Simulation summary

At the MACE-MPA-0+D3(BJ) (machine-learned potential) level, 1T-SnSe$_{2}$ (-0.75% uniaxial deformation along [0001]) shows a minimum optical phonon frequency ω$_{min}$ at the Γ point (imaginary modes negative) of 117.8 cm^-1.